Relaxed structures from a DFT study of interstitial Zn near the interface of amorphous Al2O3 on amorphous InGaZn4O7

They can include metastable forms and reference structures, such as a clean host or a free molecule. Learned potentials proposed many of the starting structures, and made any amorphous part.

A periodic cell (Al104Ga22In22O310Zn89, charge +2), relaxed in HSE06:
547
Lattice="11 11 0 -11 11 0 0 0 25.5228" pbc="T T T"
Zn 3.577 4.392 0.024
O -8.824 11.313 0.003
Al -7.383 12.342 0.041
Al 3.627 12.349 0.018
Zn 3.582 15.397 0.035
Zn 0.554 1.339 0.153
O -2.448 7.751 0.174
Zn 0.555 12.336 0.153
O -5.482 14.878 0.16
O 5.532 14.903 0.154
O -2.439 18.765 0.169
Al -0.312 4.591 0.324
Zn 2.256 6.968 0.333
Al -0.309 15.591 0.331
Zn 2.258 17.953 0.333
Zn -0.483 7.901 0.386
Zn -5.905 8.638 0.372
Zn 5.098 8.648 0.362
Zn -0.479 18.912 0.399
Ga -4.356 11.5 0.503
Ga 6.658 11.51 0.484
In -3.438 5.826 0.639
O -3.998 9.73 0.579
O 7.013 9.741 0.566
In -3.426 16.838 0.646
O -7.794 8.829 0.771
O 3.209 8.84 0.758
O 3.003 5.614 1.41
O -4.979 7.199 1.431
O 6.027 7.21 1.422
Zn -2.383 13.314 1.397
Zn 8.624 13.32 1.391
O 3.001 16.614 1.427
O -7.025 12.845 1.703
O 3.967 12.875 1.674
O -0.563 1.569 1.809
O -0.568 12.567 1.806
O -3.232 4.008 2.043
O -3.231 15.004 2.048
O -0.133 4.483 2.11
O 0.876 7.603 2.071
In -3.254 8.453 2.107
In 7.751 8.465 2.099
O -4.122 12.365 2.111
O 6.878 12.381 2.088
O -0.137 15.488 2.116
O 0.873 18.606 2.091
In -5.275 14.199 2.246
In 5.717 14.205 2.234
Zn 4.466 6.524 2.351
Zn 4.46 17.533 2.376
Zn 1.369 5.705 2.541
O -2.296 6.616 2.585
Zn -8.632 8.888 2.592
Zn 2.362 8.901 2.578
Zn 1.363 16.708 2.558
O -2.3 17.621 2.574
Zn -0.316 10.903 2.749
Zn 10.699 10.909 2.752
O -1.464 20.373 2.942
O -1.471 9.361 2.956
O -9.313 10.684 3.039
O 1.671 10.697 3.013
Ga 3.056 11.976 3.011
Zn 0.343 2.796 3.137
Ga -7.922 11.957 3.056
Zn 0.337 13.799 3.138
O 4.866 4.874 3.289
O 4.867 15.875 3.29
Zn -0.526 7.672 3.472
Zn -0.529 18.684 3.493
In -2.058 4.822 3.618
O -7.2 7.921 3.633
O 3.796 7.915 3.592
O -4.034 9.572 3.647
O 6.958 9.598 3.623
In -2.05 15.831 3.615
O 2.181 2.433 3.801
O 4.39 11.016 3.814
Zn 6.3 11.646 3.818
O 2.178 13.45 3.783
O -6.594 11.007 3.893
Zn -4.682 11.653 3.863
O 5.521 13.545 4.334
O 1.95 5.464 4.425
Zn -5.707 8.957 4.434
Zn 5.276 8.958 4.395
O -5.452 13.544 4.352
O 1.943 16.466 4.444
In 3.437 3.862 4.614
Ga -2.35 9.996 4.603
Ga 8.642 10.024 4.58
In 3.433 14.867 4.621
O -0.792 3.409 4.668
O -0.789 14.411 4.672
Zn -5.222 5.692 4.795
O 0.935 8.404 4.807
O -0.725 11.158 4.76
O 10.278 11.169 4.762
Zn -5.253 16.738 4.796
O 0.929 19.393 4.853
Zn 2.612 7.311 5.04
Zn -9.941 10.35 5.048
Zn 1.068 10.364 5.045
O -1.04 17.33 5.046
O -1.054 6.341 5.052
Zn 2.597 18.301 5.064
O -3.423 16.039 5.25
O -3.409 5.002 5.276
O 7.668 11.45 5.33
O -3.328 11.404 5.367
O -4.647 7.342 5.54
O 6.341 7.378 5.534
In 0.384 4.832 5.714
Zn 4.22 11.467 5.696
In 0.376 15.831 5.739
Zn -6.743 11.405 5.784
O -2.106 19.658 5.799
Ga -2.859 6.865 5.873
O -2.088 8.656 5.867
Zn -1.584 12.534 5.9
Zn 9.405 12.551 5.915
Ga -2.883 17.872 5.875
O 4.641 4.651 6.061
In 6.425 14.191 6.139
In -4.55 14.264 6.132
O 4.629 15.673 6.07
O 5.053 9.733 6.163
O -8.62 11.161 6.222
O 2.373 11.207 6.195
O -5.858 9.69 6.252
In -0.201 7.97 6.527
In -0.269 18.94 6.542
O 1.778 3.559 6.646
O 1.793 14.576 6.659
O 3.23 7.705 6.821
Zn 6.589 10.819 6.847
Zn -4.343 10.78 6.926
O 3.22 18.676 6.867
Zn 1.473 1.632 6.999
O 5.339 12.458 6.978
Zn 1.491 12.652 7.025
Zn -5.78 7.981 7.136
O -5.616 12.448 7.055
O -2.806 13.507 7.068
O 8.186 13.493 7.134
Zn 5.26 8.099 7.164
O 0.543 6.164 7.389
Zn 2.779 9.584 7.44
O 0.512 17.16 7.449
Zn -8.322 9.543 7.47
O -0.34 1.434 7.574
O 0.794 9.358 7.599
O -0.323 12.424 7.595
O 0.712 20.32 7.642
O -2.293 17.906 7.721
O -2.379 6.858 7.753
Zn 4.667 5.106 7.957
Zn 4.656 16.111 7.971
O 6.193 14.984 8.144
Zn 2.301 6.802 8.233
O -4.761 15.023 8.182
Zn 2.251 17.785 8.274
O 6.719 9.761 8.433
Ga 1.959 3.812 8.495
O 5.603 6.761 8.502
Zn -6.852 12.127 8.546
Zn -1.348 13.853 8.469
Ga 1.97 14.82 8.512
Zn -1.294 2.855 8.552
Zn -3.682 5.495 8.572
O -5.29 6.757 8.569
O -4.087 9.951 8.642
Zn 0.1 10.799 8.643
Zn 4.236 12.184 8.56
Zn -0.037 21.794 8.612
Zn -4.161 13.233 8.651
O -8.504 13.079 8.844
Zn 6.996 13.325 8.766
Zn -3.71 16.645 8.762
Zn -0.709 5.686 8.91
O -7.213 10.245 8.913
O 3.86 10.3 8.904
O 2.561 13.116 8.881
In -2.701 8.503 9.03
In 8.227 8.568 8.997
Zn -0.747 16.728 8.975
O 3.089 5.106 9.073
O 3.103 16.124 9.106
O -2.235 15.507 9.337
O 0.376 3.962 9.403
O -2.231 4.53 9.365
O 0.369 14.968 9.368
O -1.447 10.027 9.671
O 9.46 10.08 9.714
O 2.505 7.687 9.885
O -5.427 12.345 9.933
O 5.685 12.431 9.915
O -2.6 12.978 9.906
O 2.299 18.679 9.929
Zn -5.35 10.303 10.115
Zn 5.707 10.296 10.111
O 8.56 13.075 10.06
O -0.412 7.057 10.221
O -9.892 10.941 10.192
O 1.251 10.945 10.227
Zn -5.429 7.303 10.413
Zn 5.504 7.294 10.363
O -3.457 18.167 10.357
Ga -2.334 11.331 10.644
In -8.221 9.586 10.667
In 2.904 9.611 10.682
O -0.546 17.63 10.696
O -3.457 7.642 10.777
Ga 8.581 11.402 10.821
In -8.978 12.682 10.922
Ga -2.674 14.592 10.902
In 2.192 12.675 10.981
Ga -2.581 3.693 11.12
Ga 1.199 7.259 11.065
Zn 3.473 5.099 11.232
O -6.209 8.919 11.246
Ga 1.108 18.189 11.212
O 4.819 8.862 11.252
Ga -5.714 13.474 11.341
Zn 0.464 15.35 11.307
Zn 3.517 16.081 11.261
Zn 0.417 4.434 11.376
Zn -0.143 9.987 11.416
O 7.156 10.501 11.406
Ga 5.443 13.484 11.395
O -7.393 14.164 11.375
O -4.414 14.798 11.401
O 6.612 14.936 11.364
Zn -0.215 21.021 11.427
O 3.749 14.178 11.477
Zn -1.8 6.91 11.632
O -3.74 10.645 11.659
O 3.537 11.316 11.827
O -1.01 11.651 11.837
Zn -2.152 18.234 11.758
O -1.396 4.952 11.859
O 4.966 6.143 11.906
O -6.024 6.185 11.936
O -7.816 11.245 11.887
O 1.274 8.813 12.027
O -1.318 15.002 12.038
O 1.739 5.76 12.07
O 9.842 11.531 12.123
O 1.775 16.691 12.112
O 1.151 19.802 12.06
O 0.739 2.714 12.17
O 0.939 13.7 12.257
Zn -3.406 8.85 12.494
O -1.466 8.672 12.55
O -1.608 19.82 12.691
Zn -4.506 5.327 12.812
Zn -4.562 16.258 12.78
O -2.532 2.673 12.895
O -5.565 12.415 12.947
Zn -6.327 7.86 12.982
Zn 4.765 7.857 12.986
Ga -0.839 13.127 12.965
Zn 7.695 9.697 13.053
O 5.661 12.661 13.135
Ga -0.789 2.045 13.157
Ga -3.85 11.746 13.169
O -2.745 13.145 13.16
Al -7.083 11.483 13.419
Al 4.185 11.523 13.422
O -2.925 17.282 13.45
O -2.991 6.308 13.631
Zn -1.235 16.328 13.579
Zn 0.082 8.574 13.685
Zn -0.005 19.611 13.726
Zn -1.34 5.328 13.837
O 3.033 7.554 13.885
O 2.976 18.524 13.877
O -4.638 8.379 14.032
Al 2.012 17.027 14.037
Zn 1.639 2.746 14.135
Al 2.068 6.067 14.052
O 6.406 8.339 14.102
Ga 7.131 13.457 14.131
Zn 4.33 14.241 14.123
O 0.185 17.634 14.145
O 2.833 4.434 14.244
O 0.258 6.678 14.243
Zn 1.64 13.544 14.173
Zn -6.484 14.175 14.241
O 4.274 9.969 14.327
O 2.727 15.382 14.252
O 0.254 1.275 14.405
O -0.467 3.76 14.401
O -6.822 9.964 14.358
O 0.077 12.34 14.358
O 3.271 12.602 14.368
O -7.759 12.705 14.376
O 6.188 15.095 14.352
O -4.759 15.211 14.405
O 7.192 10.69 14.645
O -1.06 14.762 14.64
O -3.836 10.708 14.676
O 1.246 9.705 14.788
Zn -3.026 14.256 14.786
Al 2.858 8.963 14.933
Al -3.347 18.312 14.913
O 1.228 20.636 14.855
Al -3.454 7.357 15.013
Al -8.179 8.882 14.979
Al -5.265 9.793 15.284
Al 5.806 9.765 15.287
Al 0.309 11.066 15.489
Al -10.624 11.039 15.565
O 7.815 12.925 15.778
O -1.827 18.822 15.754
O -1.997 7.844 15.889
O 1.731 16.999 15.916
O 4.364 5.748 16.036
O 1.862 6.015 15.986
O -1.308 10.428 15.964
O 9.713 10.455 15.96
Al 8.123 11.218 16.009
O 4.289 16.699 16.005
Al 0.107 17.763 16.012
Al -0.21 3.791 16.117
Al 0.24 6.716 16.066
Al -2.89 11.184 16.12
O -3.156 12.854 16.084
Al 2.912 15.459 16.137
Al 5.866 15.791 16.078
Al -5.089 15.87 16.089
Al 3.005 4.459 16.156
O -4.277 6.404 16.2
O -6.35 14.292 16.244
O 1.427 14.275 16.217
O 4.603 14.267 16.186
Al -0.286 14.849 16.203
O -4.122 17.435 16.206
O 1.523 3.284 16.258
O -0.857 5.441 16.597
O -7.827 8.382 16.61
O 3.182 8.464 16.579
O -5.675 11.162 16.599
O 5.326 11.166 16.578
O -4.676 8.881 16.669
O 6.426 8.931 16.721
O -0.867 16.489 16.722
O -3.589 4.201 16.984
O 0.355 8.21 17.039
Al -1.253 8.975 16.982
O 0.905 11.578 16.978
O -3.554 15.196 16.971
Al -1.247 19.99 16.956
O -10.079 11.574 17.062
Al 4.836 12.792 17.123
O 0.346 19.216 17.061
Al -6.098 12.806 17.169
O -1.144 2.916 17.252
Al 3.517 6.516 17.425
O -1.115 13.95 17.382
Al 3.519 17.482 17.439
Al 1.655 2.023 17.528
Al 1.595 13.018 17.517
Al 7.966 13.572 17.535
Al -2.394 5.358 17.572
Al -2.409 16.371 17.632
O 7.739 11.047 17.744
Al -3.013 13.585 17.687
Al -4.596 7.426 17.778
Al 6.445 7.487 17.804
Al 1.931 8.69 17.82
O -3.28 10.857 17.828
O 3.079 4.757 17.942
O 3.27 12.554 17.933
O 3.002 15.734 17.915
Al 1.917 19.64 17.86
Al -4.951 10.205 18.007
Al 6.089 10.272 17.996
O -7.683 12.553 17.957
O 6.174 13.361 18.209
O -4.803 13.376 18.298
O -5.965 6.486 18.432
O 5.044 6.579 18.434
O -3.211 6.597 18.545
O 2.426 7.234 18.625
O -3.221 17.606 18.595
O 2.429 18.188 18.646
O -1.442 9.425 18.693
O -1.531 20.43 18.655
O -8.778 10.042 18.838
O 2.188 10.073 18.837
O 1.111 2.957 18.919
O 1.114 13.925 18.951
Al -0.783 3.081 19.106
O -1.807 4.589 19.124
O -5.09 8.77 19.06
O 5.984 8.842 19.083
O 8.803 12.919 19.089
Al 8.943 11.156 19.241
O -2.184 12.851 19.154
Al -0.783 14.061 19.179
O -1.89 15.537 19.187
O -5.911 11.123 19.345
Al -2.064 11.091 19.284
O 5.079 11.156 19.328
Al -7.67 11.348 19.256
Al 3.316 11.368 19.25
Al 2.514 4.196 19.484
Al 2.496 15.174 19.483
Al 5.747 14.11 19.728
Al -5.279 14.123 19.794
O -4.535 4.699 20.076
O 1.15 5.3 20.077
Al -5.807 5.927 20.098
Al 5.189 5.962 20.084
Al -0.965 8.502 20.093
O -7.07 14.121 20.129
O 3.948 14.124 20.101
O -4.564 15.715 20.099
O 1.132 16.282 20.084
O 0.723 19.414 20.126
Al -1.006 19.507 20.057
Al -2.82 5.636 20.158
O 0.755 8.408 20.186
Al -2.848 16.638 20.207
Al 2.042 6.97 20.336
O -0.316 11.243 20.299
O 10.672 11.251 20.256
Al 2.024 17.949 20.346
Al -9.82 10.145 20.416
Al 1.189 10.15 20.439
O -1.686 7.015 20.472
O -1.67 17.998 20.479
O 3.574 5.598 20.639
Al -5.981 8.644 20.583
Al 5.05 8.663 20.576
O -3.256 10.773 20.596
O 7.755 10.823 20.554
O 3.567 16.586 20.646
O -8.559 11.426 20.791
O 2.456 11.426 20.802
O -0.445 3.024 20.94
Al -4.9 11.346 20.884
Al 6.103 11.361 20.861
O -7.706 8.339 20.986
O 3.326 8.345 20.979
O -0.446 14.018 20.989
O -5.155 7.164 21.198
O 5.864 7.178 21.194
O -5.124 13.065 21.192
O 5.901 13.081 21.153
Al 0.586 4.358 21.422
Al 0.584 15.362 21.448
O -1.483 20.193 21.641
Al -0.248 1.424 21.665
O -1.46 9.191 21.67
O -5.717 9.986 21.672
O 5.303 10.004 21.661
Al -0.248 12.408 21.703
Al 4.25 13.644 21.847
Al -6.788 13.638 21.875
O -2.623 5.559 22.031
O 2.203 3.752 22.053
O 1.846 6.64 22.14
O 2.199 14.759 22.06
O -2.635 16.568 22.056
O 1.826 17.636 22.144
Al -1.977 7.303 22.199
Al 8.408 10.496 22.221
Al -1.968 18.313 22.199
Al -2.597 10.474 22.254
O -10.055 10.075 22.351
O 0.96 10.083 22.38
Al 3.29 5.346 22.51
O -1.767 12.119 22.543
O 9.24 12.133 22.516
Al 3.286 16.342 22.514
Al -8.658 11.316 22.581
Al 2.36 11.326 22.59
Al 2.985 8.076 22.744
Al -8.032 8.072 22.751
O -7.061 12.149 22.797
O 3.964 12.162 22.782
O -6.293 15.086 22.832
O 4.717 15.092 22.815
O 1.063 1.613 22.943
O -0.203 4.813 22.956
O 7.635 7.943 23.014
O -3.373 7.952 23.004
O -4.168 11.317 23.012
O 6.845 11.332 22.993
O 1.075 12.615 22.963
O -0.213 15.827 22.973
Al -5.031 7.229 23.082
Al 5.979 7.226 23.086
O -6.794 6.836 23.168
O 4.218 6.835 23.165
Al -2.032 4.587 23.334
O -0.566 7.49 23.284
Al -2.04 15.588 23.349
O -0.564 18.506 23.283
Al -0.379 9.31 23.37
Al -5.94 10.566 23.394
Al 5.077 10.575 23.382
O -3.439 14.386 23.401
O 7.565 14.389 23.393
Al -0.383 20.32 23.366
O -7.751 9.846 23.492
O 3.27 9.852 23.484
Al -3.11 12.662 23.547
Al 7.906 12.669 23.535
Al 0.824 6.357 23.643
Al 0.813 17.361 23.653
Al 1.642 3.27 23.774
Al 1.655 14.271 23.78
O -2.032 9.941 23.915
O 8.968 9.956 23.888
Al -4.955 15.22 23.999
Al 6.051 15.227 23.985
O 2.282 5.095 24.086
O -5.247 8.868 24.096
O 5.762 8.877 24.086
O 2.283 16.102 24.095
O -4.467 5.89 24.206
O 1.936 7.879 24.206
O -4.469 16.884 24.221
O 1.927 18.875 24.217
Al 7.703 8.901 24.546
Al -3.307 8.89 24.556
O -8.004 13.733 24.783
O 3.023 13.746 24.765
Al -8.88 9.572 25.005
Al 2.124 9.576 24.991
O 0.38 3.168 25.086
O -1.923 4.751 25.116
O 0.302 9.545 25.084
O -5.956 11.405 25.092
O 5.058 11.416 25.078
O 0.398 14.173 25.098
O -1.923 15.745 25.129
O 0.298 20.553 25.078
O -2.994 12.481 25.271
O 8.028 12.485 25.258
O 0.352 6.152 25.413
O 0.347 17.158 25.423
O 2.184 11.322 25.501
